Computed values

Q: What does r2SCAN+rVV10 give for CaLa$_2$In$_3$Te$_6$ (space group C2/m)?
A: The density of states at the Fermi energy is 0.39 per eV per atom.

Task: estimate the r2SCAN+rVV10 result for LaRhSb (space group P63/mmc).
Answer: density of states at the Fermi energy 1.13 per eV per atom

Task: estimate the r2SCAN meta-GGA result for SrIrSn$_2$ (space group Cmcm).
Answer: density of states at the Fermi energy 0.43 per eV per atom

Task: estimate the r2SCAN meta-GGA result for MgIr (space group Pm-3m).
Answer: density of states at the Fermi energy 0.75 per eV per atom

Q: What does r2SCAN meta-GGA give for ZrFe (space group Cmcm)?
A: The density of states at the Fermi energy is 0.94 per eV per atom.

Q: What does r2SCAN meta-GGA give for CaFeN$_3$ (space group Pmma)?
A: The density of states at the Fermi energy is 0.20 per eV per atom.

Q: What does r2SCAN meta-GGA give for Nb$_5$Pd$_2$ (space group I4/mmm)?
A: The density of states at the Fermi energy is 0.88 per eV per atom.

Q: What does r2SCAN meta-GGA give for ordered Mg$_{0.8}$Zn$_{0.2}$Ga (space group P4/mmm)?
A: The density of states at the Fermi energy is 0.33 per eV per atom.